Al1 F2 I1 O3 (P6₃) by diffusion Monte Carlo on cohesion (with LDA's fixed nodes) -> DMC cohesive energy 4.03 eV per atom
zinc-blende silicon carbide by diffusion Monte Carlo on cohesion (with LDA's fixed nodes) -> DMC cohesive energy 6.48 eV per atom [expt.: cohesive energy 6.15 eV per atom (zincblende)]